Computed values

We ran r2SCAN on Mn2NbPd9 [#123] and found that its shear modulus is 68 GPa and its Young's modulus is 180 GPa.
We ran r2SCAN on Mg8In7WF40 [C2] and found that its shear modulus is 39 GPa and its Young's modulus is 103 GPa.
When Al2GeMgN4 [#121] is calculated with PBEsol, the shear modulus is 99 GPa and the Young's modulus is 250 GPa.
When Au4Mn [#87] is calculated with r2SCAN, the shear modulus is 32 GPa and the Young's modulus is 90 GPa.